Computed values

[DFT-PBEsol] Cd2SnSe3S [Cm], +3.6% uniaxial strain along [001]: hole mass (harmonic mean over directions) = 0.293 m_e, energy relative to the unstrained cell = 4.199 meV/atom, uniaxial stress, positive in tension = 1.442 GPa
[PET-OMat-S (machine-learned potential)] InGaTa2O8 [Cm]: lowest optical phonon at the zone centre (negative if imaginary) = 74.21 cm⁻¹
[DFT-PBEsol] AgInPb5 [P4/mmm] (remark: without LO-TO splitting): highest zone-center phonon frequency = 107 cm-1
[DFT (r2SCAN)] Ti5MoSi2 [P-4m2]: reflectance at 589 nm = 58.07 %, refractive index at 589 nm = 3.057, extinction coefficient at 589 nm = 3.564, refractive index at 193 nm = 1.733, extinction coefficient at 193 nm = 2.097